Mn2F5 (P-1) | r²SCAN+U+rVV10 | bipolar splitting 0.00 eV
HfVI6 (P-31m) | r²SCAN+rVV10 | bipolar splitting 0.00 eV
CoFeVO4 (Imma) | r²SCAN+U | bipolar splitting 0.00 eV
LiMnCrCl6 (R3) | r2SCAN | bipolar splitting 0.55 eV